Calculated properties

crystal; space group; case; functional; atomic volume [Å^3/atom]
Mo4Te3; No. 25; -; r2SCAN+rVV10; 22.2
V2CrC2; No. 139; -; r²SCAN; 10.3
CaPd2O2(SeO4); No. 2; -; r²SCAN; 13.7
Ba2MoSnAs4; No. 2; -; r²SCAN; 28.9
Cd3Ni2Mn3O8; C222; -; r2SCAN+U; 11.4
Ag2BiGeO5; No. 2; -; r2SCAN+rVV10; 13.3
AuIrO4; No. 14; -; r²SCAN; 11.0
ZnScNb2N5; P3m1; no spin; r²SCAN; 12.0
VMoS4F; No. 1; -; r2SCAN+rVV10; 17.6
Cu5C2S; P-1; -; r²SCAN; 12.9
MgSn18S41; No. 1; -; r2SCAN+rVV10; 24.8
IrSbP; P21/c; -; r²SCAN; 18.7
Cr3Mn3In2; No. 99; -; r²SCAN; 16.6
Fe5N; No. 10; -; r²SCAN; 11.1
Ni2MoSe5; No. 156; -; r2SCAN+rVV10; 19.0
PtSi3; No. 166; -; r²SCAN; 17.9